Relaxed structures from a DFT study of Re on W's site at the ⟨100⟩ edge dislocation in W (Im-3m)

They can include metastable forms and reference structures, such as a clean host or a free molecule. Learned potentials proposed many of the starting structures, and made any amorphous part.

The defect in the dipole's cell (ReW587), relaxed in PBEsol with the first 380 atoms held:
588
Lattice="33.445 0 0 0.0809 31.2054 2.2307 0 0 8.9226" pbc="T T T"
W 2.45 0.112 2.232
W 15.821 0.064 2.232
W 5.795 0.27 2.232
W 12.425 0.322 2.232
W 9.115 0.389 2.233
W 24.232 1.835 2.231
W 20.968 1.888 2.232
W 27.504 1.912 2.231
W 30.802 2.045 2.232
W 17.658 2.068 2.232
W 0.664 2.185 2.232
W 3.999 2.333 2.232
W 14.274 2.309 2.232
W 7.396 2.539 2.232
W 10.779 2.627 2.232
W 22.636 4.068 2.231
W 25.859 4.076 2.231
W 19.402 4.161 2.232
W 29.096 4.163 2.231
W 16.137 4.323 2.232
W 32.348 4.284 2.231
W 2.171 4.414 2.232
W 12.809 4.541 2.233
W 5.481 4.56 2.232
W 8.957 4.834 2.232
W 21.084 6.326 2.231
W 24.266 6.288 2.231
W 27.449 6.329 2.231
W 17.896 6.437 2.232
W 30.641 6.422 2.231
W 0.392 6.541 2.232
W 14.69 6.59 2.232
W 3.595 6.667 2.232
W 11.393 6.681 2.233
W 6.807 6.814 2.232
W 22.718 8.534 2.231
W 25.854 8.534 2.232
W 19.59 8.608 2.232
W 28.993 8.598 2.231
W 16.487 8.743 2.232
W 32.126 8.707 2.232
W 1.792 8.837 2.232
W 13.454 8.913 2.232
W 4.85 8.987 2.232
W 7.802 9.185 2.233
W 10.563 9.183 2.232
W 21.205 10.814 2.231
W 24.3 10.77 2.231
W 27.401 10.803 2.231
W 18.135 10.932 2.232
W 30.495 10.9 2.231
W 0.12 11.032 2.232
W 15.109 11.109 2.232
W 3.159 11.185 2.232
W 12.132 11.34 2.232
W 6.156 11.366 2.233
W 9.147 11.52 2.232
W 31.969 13.237 2.232
W 16.683 13.304 2.232
W 1.557 13.392 2.232
W 13.679 13.516 2.232
W 4.576 13.559 2.232
W 7.603 13.698 2.233
W 10.657 13.694 2.232
W 33.437 15.603 2.232
W 3.022 15.76 2.233
W 6.063 15.893 2.233
W 9.124 15.944 2.233
W 12.184 15.875 2.233
W 1.46 17.969 2.232
W 4.512 18.101 2.233
W 13.72 18.072 2.232
W 7.584 18.179 2.233
W 10.661 18.172 2.233
W 2.935 20.306 2.233
W 6.028 20.403 2.233
W 9.13 20.437 2.233
W 12.224 20.392 2.233
W 4.436 22.608 2.233
W 7.576 22.673 2.232
W 10.712 22.672 2.233
W 2.789 24.784 2.233
W 5.981 24.877 2.233
W 9.164 24.918 2.233
W 12.345 24.88 2.233
W 1.082 26.922 2.233
W 4.334 27.044 2.233
W 14.027 27.045 2.232
W 7.571 27.131 2.233
W 10.794 27.138 2.233
W 32.765 29.021 2.232
W 15.771 29.138 2.232
W 2.628 29.161 2.232
W 5.926 29.295 2.233
W 12.462 29.318 2.232
W 9.198 29.371 2.233
W 17.608 31.142 2.232
W 30.98 31.095 2.232
W 0.782 0.036 4.463
W 4.119 0.189 4.463
W 14.101 0.205 4.463
W 7.46 0.346 4.463
W 10.766 0.388 4.463
W 22.601 1.844 4.462
W 25.863 1.861 4.462
W 19.317 1.969 4.462
W 29.15 1.976 4.462
W 32.454 2.115 4.462
W 15.971 2.182 4.463
W 2.324 2.257 4.463
W 5.684 2.424 4.463
W 12.457 2.529 4.462
W 9.075 2.605 4.463
W 21.022 4.102 4.462
W 24.245 4.059 4.462
W 27.475 4.113 4.462
W 17.77 4.238 4.462
W 30.719 4.221 4.462
W 0.532 4.348 4.462
W 14.488 4.428 4.463
W 3.808 4.481 4.462
W 7.179 4.674 4.463
W 10.594 4.912 4.462
W 22.674 6.297 4.462
W 25.855 6.3 4.462
W 19.489 6.374 4.462
W 29.042 6.37 4.462
W 16.29 6.512 4.463
W 32.237 6.48 4.462
W 1.988 6.603 4.462
W 5.187 6.731 4.463
W 13.061 6.655 4.463
W 8.479 6.904 4.462
W 24.284 8.525 4.462
W 21.151 8.563 4.462
W 27.423 8.559 4.462
W 30.56 8.65 4.462
W 18.032 8.67 4.462
W 0.24 8.77 4.463
W 14.951 8.826 4.463
W 3.329 8.908 4.463
W 11.968 9.009 4.462
W 6.335 9.067 4.464
W 9.197 9.36 4.463
W 22.75 10.782 4.462
W 25.85 10.777 4.462
W 28.95 10.845 4.462
W 19.666 10.865 4.462
W 16.614 11.014 4.463
W 32.033 10.962 4.462
W 1.644 11.107 4.463
W 13.614 11.212 4.463
W 4.661 11.273 4.463
W 7.637 11.475 4.463
W 10.658 11.481 4.463
W 0.043 13.313 4.463
W 15.179 13.408 4.463
W 3.068 13.475 4.463
W 6.085 13.639 4.463
W 12.176 13.619 4.463
W 9.13 13.722 4.463
W 1.507 15.683 4.463
W 4.54 15.831 4.463
W 13.7 15.797 4.463
W 7.59 15.933 4.464
W 10.656 15.926 4.463
W 2.984 18.04 4.463
W 12.194 18.133 4.463
W 6.046 18.15 4.464
W 9.123 18.187 4.464
W 4.48 20.361 4.463
W 7.579 20.429 4.463
W 10.68 20.424 4.464
W 2.869 22.557 4.463
W 6.007 22.647 4.463
W 12.279 22.643 4.463
W 9.146 22.681 4.463
W 4.387 24.836 4.464
W 7.574 24.906 4.463
W 10.756 24.91 4.463
W 2.711 26.986 4.463
W 5.955 27.093 4.463
W 9.185 27.148 4.463
W 12.408 27.104 4.463
W 0.975 29.091 4.463
W 4.28 29.231 4.463
W 14.113 29.237 4.463
W 7.566 29.345 4.463
W 10.829 29.363 4.463
W 32.647 31.17 4.463
W 2.45 0.112 6.693
W 15.821 0.064 6.694
W 5.795 0.27 6.694
W 12.425 0.322 6.694
W 9.115 0.389 6.694
W 24.232 1.835 6.693
W 20.968 1.888 6.693
W 27.504 1.912 6.693
W 30.802 2.045 6.693
W 17.658 2.068 6.693
W 0.664 2.185 6.693
W 3.999 2.333 6.693
W 14.274 2.309 6.694
W 7.396 2.539 6.694
W 10.779 2.627 6.694
W 22.636 4.068 6.693
W 25.859 4.076 6.693
W 19.402 4.161 6.693
W 29.096 4.163 6.693
W 16.137 4.323 6.693
W 32.348 4.284 6.693
W 2.171 4.414 6.693
W 12.809 4.541 6.694
W 5.481 4.56 6.694
W 8.957 4.834 6.694
W 21.084 6.326 6.693
W 24.266 6.288 6.693
W 27.449 6.329 6.693
W 17.896 6.437 6.693
W 30.641 6.422 6.693
W 0.392 6.541 6.693
W 14.69 6.59 6.693
W 3.595 6.667 6.693
W 11.393 6.681 6.694
W 6.807 6.814 6.693
W 22.718 8.534 6.693
W 25.854 8.534 6.693
W 19.59 8.608 6.693
W 28.993 8.598 6.693
W 16.487 8.743 6.693
W 32.126 8.707 6.693
W 1.792 8.837 6.693
W 13.454 8.913 6.693
W 4.85 8.987 6.694
W 7.802 9.185 6.694
W 10.563 9.183 6.694
W 21.205 10.814 6.693
W 24.3 10.77 6.692
W 27.401 10.803 6.693
W 18.135 10.932 6.693
W 30.495 10.9 6.693
W 0.12 11.032 6.693
W 15.109 11.109 6.693
W 3.159 11.185 6.693
W 12.132 11.34 6.693
W 6.156 11.366 6.694
W 9.147 11.52 6.694
W 31.969 13.237 6.693
W 16.683 13.304 6.693
W 1.557 13.392 6.693
W 13.679 13.516 6.694
W 4.576 13.559 6.694
W 7.603 13.698 6.694
W 10.657 13.694 6.694
W 33.437 15.603 6.694
W 3.022 15.76 6.694
W 6.063 15.893 6.694
W 9.124 15.944 6.694
W 12.184 15.875 6.694
W 1.46 17.969 6.694
W 4.512 18.101 6.694
W 13.72 18.072 6.694
W 7.584 18.179 6.694
W 10.661 18.172 6.694
W 2.935 20.306 6.694
W 6.028 20.403 6.694
W 9.13 20.437 6.694
W 12.224 20.392 6.694
W 4.436 22.608 6.694
W 7.576 22.673 6.694
W 10.712 22.672 6.694
W 2.789 24.784 6.694
W 5.981 24.877 6.694
W 9.164 24.918 6.694
W 12.345 24.88 6.694
W 1.082 26.922 6.694
W 4.334 27.044 6.694
W 14.027 27.045 6.694
W 7.571 27.131 6.694
W 10.794 27.138 6.694
W 32.765 29.021 6.693
W 15.771 29.138 6.694
W 2.628 29.161 6.694
W 5.926 29.295 6.694
W 12.462 29.318 6.694
W 9.198 29.371 6.694
W 17.608 31.142 6.693
W 30.98 31.095 6.693
W 0.782 0.036 8.924
W 4.119 0.189 8.924
W 14.101 0.205 8.925
W 7.46 0.346 8.925
W 10.766 0.388 8.925
W 22.601 1.844 8.924
W 25.863 1.861 8.924
W 19.317 1.969 8.924
W 29.15 1.976 8.924
W 32.454 2.115 8.924
W 15.971 2.182 8.924
W 2.324 2.257 8.924
W 5.684 2.424 8.925
W 12.457 2.529 8.924
W 9.075 2.605 8.925
W 21.022 4.102 8.924
W 24.245 4.059 8.924
W 27.475 4.113 8.924
W 17.77 4.238 8.924
W 30.719 4.221 8.924
W 0.532 4.348 8.924
W 14.488 4.428 8.925
W 3.808 4.481 8.924
W 7.179 4.674 8.924
W 10.594 4.912 8.924
W 22.674 6.297 8.924
W 25.855 6.3 8.924
W 19.489 6.374 8.924
W 29.042 6.37 8.923
W 16.29 6.512 8.924
W 32.237 6.48 8.924
W 1.988 6.603 8.924
W 5.187 6.731 8.925
W 13.061 6.655 8.925
W 8.479 6.904 8.924
W 24.284 8.525 8.924
W 21.151 8.563 8.924
W 27.423 8.559 8.924
W 30.56 8.65 8.924
W 18.032 8.67 8.924
W 0.24 8.77 8.924
W 14.951 8.826 8.924
W 3.329 8.908 8.924
W 11.968 9.009 8.924
W 6.335 9.067 8.925
W 9.196 9.36 8.925
W 22.75 10.782 8.924
W 25.85 10.777 8.924
W 28.95 10.845 8.924
W 19.666 10.865 8.924
W 16.614 11.014 8.925
W 32.033 10.962 8.924
W 1.644 11.107 8.925
W 13.614 11.212 8.924
W 4.661 11.273 8.925
W 7.637 11.475 8.925
W 10.658 11.481 8.925
W 0.043 13.313 8.925
W 15.179 13.408 8.924
W 3.068 13.475 8.924
W 6.085 13.639 8.925
W 12.176 13.619 8.925
W 9.13 13.722 8.925
W 1.507 15.683 8.924
W 4.54 15.831 8.924
W 13.7 15.797 8.924
W 7.59 15.933 8.924
W 10.656 15.926 8.924
W 2.984 18.04 8.924
W 12.194 18.133 8.924
W 6.046 18.15 8.924
W 9.123 18.187 8.924
W 4.48 20.361 8.924
W 7.579 20.429 8.924
W 10.68 20.424 8.924
W 2.869 22.557 8.924
W 6.007 22.647 8.924
W 12.279 22.643 8.924
W 9.146 22.681 8.924
W 4.387 24.836 8.924
W 7.574 24.906 8.924
W 10.756 24.91 8.924
W 2.711 26.986 8.924
W 5.955 27.093 8.924
W 9.185 27.148 8.924
W 12.408 27.104 8.924
W 0.975 29.091 8.924
W 4.28 29.231 8.924
W 14.113 29.237 8.924
W 7.566 29.345 8.924
W 10.829 29.363 8.924
W 32.647 31.17 8.924
W 22.768 13.035 2.231
W 25.845 13.028 2.232
W 19.71 13.136 2.232
W 28.917 13.105 2.231
W 21.245 15.333 2.232
W 24.305 15.264 2.232
W 27.367 15.312 2.232
W 30.408 15.445 2.232
W 18.22 15.507 2.232
W 15.21 15.703 2.232
W 22.773 17.517 2.231
W 25.827 17.51 2.23
W 28.854 17.647 2.232
W 19.753 17.696 2.232
W 31.872 17.815 2.232
W 16.749 17.905 2.232
W 24.285 19.686 2.23
W 27.274 19.84 2.23
W 21.305 19.878 2.23
W 30.27 20.021 2.232
W 18.326 20.101 2.232
W 33.309 20.174 2.232
W 15.297 20.276 2.232
W 22.885 22.043 2.217
W 25.629 22.021 2.231
W 28.576 22.22 2.233
W 19.987 22.298 2.232
W 31.636 22.37 2.233
W 1.302 22.499 2.232
W 16.947 22.465 2.232
W 13.84 22.598 2.232
W 26.615 24.39 2.228
W 22.028 24.533 2.24
W 29.831 24.54 2.232
W 18.74 24.618 2.231
W 33.037 24.666 2.232
W 15.533 24.769 2.232
W 24.476 26.367 2.23
W 27.946 26.645 2.231
W 20.613 26.672 2.231
W 31.257 26.792 2.232
W 17.291 26.884 2.232
W 22.651 28.576 2.231
W 26.032 28.666 2.231
W 19.152 28.9 2.231
W 29.428 28.873 2.231
W 24.314 30.816 2.231
W 21.005 30.884 2.232
W 27.633 30.936 2.231
W 24.306 13.02 4.462
W 21.235 13.074 4.462
W 27.383 13.056 4.462
W 18.192 13.212 4.462
W 30.446 13.166 4.462
W 22.773 15.282 4.462
W 25.839 15.274 4.462
W 19.73 15.413 4.462
W 28.889 15.374 4.462
W 31.923 15.523 4.463
W 16.715 15.605 4.462
W 24.3 17.487 4.462
W 21.255 17.592 4.462
W 27.344 17.566 4.462
W 30.362 17.732 4.462
W 18.253 17.803 4.462
W 33.387 17.894 4.462
W 15.239 17.996 4.463
W 22.773 19.731 4.462
W 25.795 19.732 4.462
W 28.769 19.934 4.462
W 19.821 20.001 4.462
W 31.785 20.1 4.462
W 1.396 20.244 4.463
W 16.818 20.194 4.462
W 13.765 20.341 4.463
W 24.236 21.84 4.461
W 27.098 22.14 4.461
W 21.472 22.207 4.463
W 30.103 22.298 4.462
W 18.481 22.383 4.463
W 33.19 22.437 4.463
W 15.399 22.537 4.463
W 24.948 24.298 4.463
W 28.242 24.477 4.462
W 20.365 24.556 4.462
W 31.44 24.604 4.463
W 1.192 24.727 4.463
W 17.139 24.695 4.462
W 13.94 24.833 4.463
W 22.845 26.286 4.463
W 26.249 26.53 4.462
W 29.619 26.726 4.463
W 18.937 26.781 4.462
W 32.897 26.858 4.463
W 15.659 26.969 4.463
W 24.356 28.6 4.462
W 20.973 28.677 4.463
W 27.744 28.782 4.462
W 31.104 28.95 4.462
W 17.457 29.026 4.462
W 22.663 30.818 4.462
W 25.969 30.86 4.462
W 19.329 31.001 4.462
W 29.31 31.017 4.462
W 22.768 13.035 6.693
W 25.845 13.028 6.693
W 19.71 13.136 6.693
W 28.917 13.105 6.693
W 21.245 15.333 6.692
W 24.305 15.264 6.692
W 27.367 15.312 6.692
W 30.408 15.445 6.693
W 18.22 15.507 6.693
W 15.21 15.703 6.693
W 22.773 17.517 6.693
W 25.827 17.51 6.694
W 28.854 17.647 6.692
W 19.753 17.696 6.692
W 31.872 17.815 6.693
W 16.749 17.905 6.693
W 24.285 19.686 6.694
W 27.273 19.84 6.694
W 21.305 19.878 6.695
W 30.27 20.021 6.693
W 18.326 20.101 6.693
W 33.309 20.175 6.693
W 15.297 20.276 6.693
W 22.885 22.044 6.707
W 25.629 22.021 6.692
W 28.575 22.22 6.692
W 19.987 22.298 6.692
W 31.636 22.37 6.693
W 1.302 22.499 6.694
W 16.947 22.465 6.693
W 13.84 22.598 6.693
W 26.615 24.39 6.697
W 22.027 24.533 6.682
W 29.831 24.54 6.694
W 18.74 24.618 6.694
W 33.037 24.666 6.694
W 15.533 24.769 6.693
W 24.476 26.367 6.695
W 27.946 26.645 6.694
W 20.613 26.672 6.693
W 31.257 26.792 6.693
W 17.291 26.884 6.693
W 22.651 28.576 6.693
W 26.032 28.666 6.693
W 19.152 28.9 6.693
W 29.428 28.873 6.694
W 24.314 30.816 6.693
W 21.005 30.884 6.693
W 27.633 30.936 6.693
W 24.306 13.019 8.923
W 21.235 13.074 8.923
W 27.383 13.056 8.923
W 18.192 13.212 8.924
W 30.446 13.166 8.924
W 22.772 15.281 8.923
W 25.839 15.272 8.923
W 19.73 15.412 8.923
W 28.889 15.374 8.923
W 31.922 15.524 8.924
W 16.716 15.605 8.924
W 24.299 17.485 8.923
W 21.253 17.59 8.923
W 27.347 17.561 8.923
W 30.363 17.731 8.924
W 18.252 17.803 8.924
W 33.387 17.894 8.924
W 15.239 17.996 8.924
W 22.772 19.727 8.923
W 25.795 19.728 8.923
W 28.767 19.934 8.923
W 19.821 20.002 8.924
W 31.784 20.101 8.924
W 1.396 20.244 8.924
W 16.818 20.195 8.924
W 13.764 20.342 8.924
Re 24.258 21.811 8.923
W 27.089 22.137 8.923
W 21.485 22.204 8.924
W 30.097 22.299 8.924
W 18.488 22.384 8.924
W 33.188 22.437 8.924
W 15.401 22.537 8.924
W 24.913 24.268 8.924
W 28.237 24.475 8.923
W 20.37 24.552 8.923
W 31.439 24.603 8.924
W 1.192 24.727 8.924
W 17.139 24.695 8.924
W 13.94 24.832 8.924
W 22.845 26.279 8.924
W 26.24 26.52 8.924
W 29.619 26.724 8.924
W 18.939 26.778 8.923
W 32.897 26.858 8.924
W 15.659 26.968 8.924
W 24.353 28.598 8.923
W 20.974 28.676 8.924
W 27.738 28.777 8.923
W 31.103 28.949 8.924
W 17.457 29.025 8.924
W 22.664 30.818 8.923
W 25.969 30.86 8.924
W 19.329 31.001 8.924
W 29.309 31.017 8.924
